Simulation summary

| compound | symmetry | case | method | remark | result |
|---|---|---|---|---|---|
| Co1 Ir2 Mo1 | No. 38 | neutral Co vacancy, relative to the pure elements, supercell of 32 atoms | MACE-MPA-0 (machine-learned potential) | - | defect formation enthalpy ΔHf 1.97 eV |
| Ag2 S3 Sb1 | No. 44 | - | r2SCAN+SOC | doubtful: it includes the strain energy of another functional's geometry | ΔEf -0.18 eV per atom |
| antiperovskite Sc3InN | Pm-3m | O substituting for N, 1 in 8 | vdW-DF3-opt2 | - | density of states N(E) averaged over approximately EF ± 0.4 eV 0.505 states/eV per atom |
| Li4 Mo1 O5 | No. 2 | P at the O position (site 2 of 5), site fraction 1/20 | PBEsol | doubtful: differences from other cells or methods may come from unequal k-meshes, smearings or other settings | highest spin moment of any atom 0.364 Bohr magnetons |
| Co2 Fe3 Mn2 | - | (110)-cut slab, around 11 Å in thickness, indices relative to the ordered structure's axes, outermost Co exchanged for Pd | r2SCAN | - | net spin moment 2.59 Bohr magnetons per atom |
| Ga3 Ni1 Rh2 | No. 123 | - | r2SCAN | - | density of states N(E) averaged over approximately EF ± 0.4 eV 0.429 states/eV per atom |
| AgAl | Fd-3m | (001) surface, 4.0 Å film | HISS | doubtful: the k-mesh, or the interpolation on it, may be too coarse | work function Φ 4.10 eV |
| S10 Ta1 Zr4 | No. 12 | two-dimensional crystal, 1 layer thick | rVV10 | - | ΔEf -1.48 eV per atom |
| V3Ru | Fm-3m | neutral V vacancy (next to 4 Ru and 4 V), 32-atom cell, Ru-rich | r2SCAN+SOC | - | defect formation enthalpy ΔHf 3.16 eV |
| Al6 Ni5 Pt1 | No. 65 | - | r2SCAN | - | ΔEf -0.73 eV per atom |
| Ca1 O5 Sr4(110) | No. 87 | 11.3 Å thick layer | r2SCAN+D4 | - | electron affinity χ 0.83 eV |
| Ga2 La1 Zr2 | No. 139 | neutral Ga antisite on the Zr site, relative to the pure elements, supercell of 25 atoms | r2SCAN | - | defect formation enthalpy ΔHf -0.59 eV |